Calculated properties

Task: estimate the HSE result for RbCuCo₂Br₈ (#147).
Answer: size of the largest magnetic moment inside any cobalt atomic sphere 2.54 μB, size of the largest magnetic moment inside any copper atomic sphere 0.63 μB and size of the largest magnetic moment inside any bromine atomic sphere 0.10 μB